According to DFT-PBEsol, the (100) surface of Fe2CoPdNi2 in C2/m (7.5 Å film) has a magnetic moment of 1.51 μB/atom.
According to DFT-r2SCAN, NbPd3Zn2 in P4/mmm, tetragonal has a near-Fermi-level density of states (DOS, window half-width ≈ 0.4 eV) of 0.400 states/eV per atom.
According to DFT-PBEsol, Ge2PdY in P21/m, monoclinic (remark: doubtful: it relaxed to a cell whose proportions differ from the given one's by over 8%) has a near-Fermi-level density of states (DOS, window half-width ≈ 0.2 eV) of 0.330 states/eV per atom.
According to DFT-HSE06, the (100) surface of IrCuB in Fdd2 (8.6 Å film) has a calculated E_gap of 0.00 eV.